Calculated properties

DFT (r2SCAN) run on InAlAsSb [P3m1], Ge substituting for Al (site 3 of 3), 1 in 9 finished: a-axis length = 4.346 Å, c-axis lattice parameter = 21.30 Å, average bond length at the dopant site (4 nearest neighbors) = 2.653 Å, volumetric strain based on volume per atom = 0.458 %
DFT-PBEsol run on RuO2 [P42/mnm] finished: a-axis length = 4.461 Å, c-axis lattice parameter = 3.088 Å, mass density = 7.191 g/cm3, average distance from each atom to its closest neighbor = 1.931 Å, smallest interatomic separation = 1.931 Å [observed: a = 4.51, c = 3.11 Å (tetragonal), density = 6970 kg/m³ (tetragonal, 298 K)]
r²SCAN+D3(BJ) run on HfSSe [P3̄m1, trigonal], I_S center, 1 in 8 finished: a-axis length = 3.690 Å, c-axis lattice parameter = 12.40 Å, average bond length at the dopant site (3 nearest neighbors) = 2.941 Å, volumetric strain based on volume per atom = 3.097 %
DFT-PBEsol run on PtBiSb [R3, rhombohedral], Si_Sb center (site 2 of 2), 1 in 8 finished: a-axis length = 9.230 Å, c-axis lattice parameter = 11.46 Å, average bond length at the dopant site (4 nearest neighbors) = 2.537 Å, volumetric strain based on volume per atom = -1.610 %
DFT (r2SCAN) run on Pt₃NiSi₄ [Cm, monoclinic] finished: a-axis length = 10.98 Å, lattice parameter b = 7.076 Å, c-axis lattice parameter = 5.890 Å, mass density = 10.98 g/cm3, average distance from each atom to its closest neighbor = 2.360 Å, lattice parameter β (conventional cell) = 90.08 degrees
PBE+D3(BJ) run on NbWS₃Te [P3m1, trigonal], As_S center (site 2 of 3), 1 in 12 finished: a-axis length = 3.231 Å, c-axis lattice parameter = 12.78 Å, average bond length at the dopant site (3 nearest neighbors) = 2.563 Å, volumetric strain based on volume per atom = 0.592 %
DFT (r2SCAN) run on ordered In₀.₅Ga₀.₅Te [P4/mmm, tetragonal], Pb_In center, 25% Pb finished: a-axis length = 4.333 Å, c-axis lattice parameter = 6.099 Å, average bond length at the dopant site (6 nearest neighbors) = 3.127 Å, volumetric strain based on volume per atom = 2.361 %
DFT-PBEsol run on CuPt-ordered InP₀.₅As₀.₅, Fe_In center (next to 1 As and 3 P), 1 in 14 finished: a-axis length = 4.192 Å, c-axis lattice parameter = 20.57 Å, average bond length at the dopant site (4 nearest neighbors) = 2.332 Å, volumetric strain based on volume per atom = -2.738 %
DFT-PBE run on ScGa2AlO6 [R3], Si substituting for Ga (site 2 of 2), 1 in 8 finished: a-axis length = 5.055 Å, c-axis lattice parameter = 13.86 Å, average bond length at the dopant site (6 nearest neighbors) = 1.844 Å, volumetric strain based on volume per atom = 0.410 %
DFT-PBEsol run on ordered Mg₀.₇₅Zn₀.₂₅O [R3̄m, rhombohedral], N_O center (next to 3 Mg and 3 Zn), 1 in 16 finished: a-axis length = 2.991 Å, c-axis lattice parameter = 29.37 Å, average bond length at the dopant site (6 nearest neighbors) = 2.112 Å, volumetric strain based on volume per atom = 0.430 %
DFT-PBE run on ordered Ge₀.₂₅Si₀.₇₅O₂ [Cmmm, orthorhombic] finished: a-axis length = 6.046 Å, lattice parameter b = 6.098 Å, c-axis lattice parameter = 5.500 Å
r²SCAN+D3(BJ) run on ordered PtS₀.₅Se₀.₇₅Te₀.₇₅ [P3m1, trigonal], Cl_S center (site 1 of 2), 25% Cl finished: a-axis length = 3.821 Å, c-axis lattice parameter = 20.71 Å, average bond length at the dopant site (3 nearest neighbors) = 2.683 Å, volumetric strain based on volume per atom = 0.494 %